DFT results

ethylcyclopentadienyl adlayer on the mixed Al/Ru-terminated RuAl(110) surface, 1.77 nm² cell by RPBE//rev-vdW-DF2 (remark: not checked against measurements; a forced packing, past saturation) → mean reaction energy per adsorbate for forming the adlayer from CH₄(g) and H₂(g), at 4.5 nm⁻² 9.02 eV
an adlayer of CH3CH(CH2)CH3 on Al/Cu-terminated θ-CuAl2(101), 1.41 nm² cell by rev-vdW-DF2 (remark: not checked against measurements; the surface itself rearranges; at best metastable in rev-vdW-DF2; may be far too high, as forms that rebuild the surface were set aside) → mean reaction energy per adsorbate for forming the adlayer from CH₄(g) and H₂(g), at 6.4 nm⁻² 3.05 eV
an adlayer of Me-amd on Al-terminated Ni2Al3(10-11), 1.93 nm² cell, Me-amd: N,N'-dimethylacetamidinate by optB88-vdW//rev-vdW-DF2 (remark: not checked against measurements; a forced packing, past saturation) → coverage-dependent average formation energy per adsorbate, θ = 4.1 nm⁻², relative to CH₄, NH₃ and H₂ in the gas phase 2.73 eV
OH overlayer on Ir(100), 1.19 nm² cell by r2SCAN+rVV10//rev-vdW-DF2 → mean reaction energy per adsorbate for forming the adlayer from H₂O(g) and H₂(g), at 0.8 nm⁻² -0.50 eV, mean reaction energy per adsorbate for forming the adlayer from H₂O(g) and H₂(g), at 5.0 nm⁻² -0.68 eV, mean reaction energy per adsorbate for forming the adlayer from H₂O(g) and H₂(g), at 6.7 nm⁻² -0.69 eV, mean reaction energy per adsorbate for forming the adlayer from H₂O(g) and H₂(g), at 11.8 nm⁻² -0.37 eV, mean reaction energy per adsorbate for forming the adlayer from H₂O(g) and H₂(g), at 13.4 nm⁻² -0.30 eV, mean reaction energy per adsorbate for forming the adlayer from H₂O(g) and H₂(g), at 14.3 nm⁻² -0.18 eV
CN adlayer/Al-terminated D0₂₃-ZrAl₃(110), 1.47 nm² cell by rev-vdW-DF2 (remark: not checked against measurements; the surface itself rearranges; at best metastable in rev-vdW-DF2; may be far too high, as forms that rebuild the surface were set aside) → coverage-dependent average formation energy per adsorbate, θ = 10.2 nm⁻², relative to CH₄, NH₃ and H₂ in the gas phase 2.19 eV
Rh(100) surface with a cyclopentadienyl adlayer, 1.16 nm² cell by optB88-vdW//rev-vdW-DF2 (remark: not checked against measurements) → mean reaction energy per adsorbate for forming the adlayer from CH₄(g) and H₂(g), at 0.9 nm⁻² 3.24 eV, mean reaction energy per adsorbate for forming the adlayer from CH₄(g) and H₂(g), at 1.7 nm⁻² 3.28 eV, mean reaction energy per adsorbate for forming the adlayer from CH₄(g) and H₂(g), at 2.6 nm⁻² 3.42 eV, mean reaction energy per adsorbate for forming the adlayer from CH₄(g) and H₂(g), at 3.4 nm⁻² 3.48 eV
adlayer of Me-amd on Al-terminated NiAl(100), 1.0 nm² cell, Me-amd: N,N'-dimethylacetamidinate by RPBE//rev-vdW-DF2 (remark: not checked against measurements) → coverage-dependent average formation energy per adsorbate, θ = 1.0 nm⁻², relative to CH₄, NH₃ and H₂ in the gas phase 3.46 eV, coverage-dependent average formation energy per adsorbate, θ = 2.0 nm⁻², relative to CH₄, NH₃ and H₂ in the gas phase 3.71 eV, coverage-dependent average formation energy per adsorbate, θ = 3.0 nm⁻², relative to CH₄, NH₃ and H₂ in the gas phase 4.08 eV, coverage-dependent average formation energy per adsorbate, θ = 4.0 nm⁻², relative to CH₄, NH₃ and H₂ in the gas phase 5.05 eV
atomic N adsorbed on the Al/Cu-terminated (001) surface of η2-CuAl (axis setting b < c < a), 1.23 nm² cell by RPBE//rev-vdW-DF2 (remark: not checked against measurements; the surface itself rearranges; lies above a mixture of thinner and denser layers in rev-vdW-DF2) → adlayer formation energy per adsorbate at 2.4/nm², with gas-phase N₂ as the reference state -0.17 eV, adlayer formation energy per adsorbate at 4.1/nm², with gas-phase N₂ as the reference state -0.22 eV, adlayer formation energy per adsorbate at 6.5/nm², with gas-phase N₂ as the reference state -0.31 eV